- B3 aluminum arsenide: GFN1-xTB (tight binding) longitudinal acoustic velocity (polycrystalline average) 5.177 km/s, transverse elastic wave velocity in the polycrystal 2.654 km/s, Debye characteristic temperature from elastic data 317.5 K [lab value: longitudinal speed of sound = 5.7 km/s (approximate, derived from GaAs/AlAs superlattice line frequencies with elastic model, along growth axis, Raman folded acoustic phonons), Debye temperature = 417 K (cubic, 300 K)]
- NaCoF$_4$ (Cmmm): PET-OMat-S (machine-learned potential) isotropic shear modulus μ (Hill approximation) 24.52 GPa, isotropic Young's modulus in the Voigt–Reuss–Hill (VRH) scheme 63.16 GPa, ν (Hill average) 0.288, longitudinal acoustic velocity (polycrystalline average) 4.977 km/s, transverse elastic wave velocity in the polycrystal 2.716 km/s, Debye characteristic temperature from elastic data 382.1 K
- MgZn$_2$O$_3$(010) (Imm2), 14.5 Å film: rigid-ion Morse (force field) surface energy γ 1.28 J/m²
- CuAl(110) (P4/mmm), 10.3 Å film: revPBE density of states within about 0.2 eV of the Fermi energy 0.377 states/eV per atom